diamond(111), with one H on each top C atom, recoil ejection of CH from the surface, kick along the outward normal to the group CH as a whole, which has 3 C-C bonds to the surface and whose C lies 1.10 Å below the highest atom, 0.88 nm² cell at 0 K, one trajectory after a recoil of 15.74 eV / r²SCAN molecular dynamics / restoring force on the CH group at t = 3.66 fs: 11.84 eV/Å / restoring force on the CH group at t = 8.2 fs: 11.65 eV/Å / restoring force on the CH group at t = 15.63 fs: 4.87 eV/Å / restoring force on the CH group at t = 26.13 fs: -0.18 eV/Å / restoring force on the CH group at t = 38.13 fs: -0.22 eV/Å / restoring force on the CH group at t = 50.13 fs: 0.15 eV/Å